DFT results

alpha-SnS (space group Pnma), (110) surface, 3.8 Å film by MS2 -> conduction band minimum below the vacuum level 4.2 eV [measured: SnS (Pnma): electron affinity = 3.65 eV (single crystal, 300 K, XPS and IPES)]
La$_2$Ni$_2$In (space group P4/mbm) by r²SCAN -> average DOS within approximately ±0.2 eV of the Fermi level 0.623 states/eV per atom